Simulation summary

[HSE06 hybrid DFT] Si-I, substitutional Ge neighboring C in an interstitial position, charge +1, spin 1/2, about Cs symmetry, nucleus: C with 3 Si at 1.77 to 1.85 Å, part of the defect and with the most spin (remark: sensitive to the k-mesh): net spin on the atom (in its Voronoi cell) = 0.566 electrons, net s spin on the atom (in its PAW sphere) = 0.018 electrons, net p spin on the atom (in its PAW sphere) = 0.286 electrons